| Compound | Functional | Remark | Distance to the nearest Cl atom (at the easiest hop's saddle) [Å] | Height above the clean surface's outermost atom (at the easiest hop's saddle) [Å] | Bader charge (at the easiest hop's saddle) [e] | Magnitude of its Hirshfeld spin moment (at the easiest hop's saddle) [μB] |
|---|---|---|---|---|---|---|
| isolated Mg adatom on Cl-terminated Si(100)-(2×1) (one Cl per dimer atom) | r²SCAN+rVV10 | may depend on the cell and k-mesh | 2.45 | 1.36 | 0.99 | 0.81 |